Formula	Symmetry	Functional	r2SCAN E_g w/o SOC [eV]
SrLaCuSe₃	Pnma	DFT (r2SCAN)	0.61
In₂WO₆	Pnnm	DFT (r2SCAN)	2.89